| compound | space group | functional | formation enthalpy [eV/atom] | measured |
|---|---|---|---|---|
| inverse perovskite Sr3PbO | - | DFT (PBE) | -1.5 | - |
| zeta-Ta4C3 | R-3m | r2SCAN meta-GGA | -0.7 | - |
| cerium(III) nitride | Fm-3m, #225 | DFT-LDA | -1.7 | formation enthalpy = -78.2 kcal/mol (298 K) |
| Zr4I5Br3 | Pm | HSEsol | -1.2 | - |
| CrRh | P63/mmc, #194 | r2SCAN meta-GGA | -0.1 | - |
| YHfPO2 | P3m1, #156 | DFT (PBE) | -2.7 | - |
| Rb2HgMnF6 | Fm-3m | r2SCAN+U | -2.6 | - |
| BiCuOS | P4/nmm | DFT (PBE) | -0.7 | - |
| CsPb2Br5 | P4/mbm, #127 | r2SCAN+rVV10 | -1.3 | - |
| SnS2O7 | P21, #4 | DFT (PBE) | -1.3 | - |
| ScZrGe3 | Pmmn, #59 | r2SCAN meta-GGA | -0.7 | - |
| calcium magnesium tungstate | I4/m, #87 | HSE06 hybrid DFT | -2.8 | - |
| Th2IrTe | P63/mmc, #194 | DFT (PBE) | -1.1 | - |
| NaAg2FeF6 | Fm-3m, #225 | r2SCAN+U | -2.1 | - |
| La5IrPb3 | P63/mcm, #193 | r2SCAN meta-GGA | -0.8 | - |
| ThOsBr | P-3m1 | r2SCAN+rVV10 | -1.0 | - |